Computed values

Compound, Space group, System, Theory, Average DOS within approximately ±0.4 eV of the Fermi level [states/eV per atom]
Ti₈C₄N₃O, "R3̄m, #166", "Oᵢ⁰ center, periodic cell with 32 atoms", r2SCAN meta-GGA, 0.320